Calculated properties

compound; symmetry; theory; net magnetization [Bohr magnetons per atom]
monoclinic La2OS2; No. 14; r2SCAN; 0.00
tetragonal ScZr2Ga2; No. 127; r2SCAN; 0.21
rhombohedral ScAl2CON; No. 166; r2SCAN; 0.00
tetragonal In2GeTe; No. 122; PBEsol; 0.00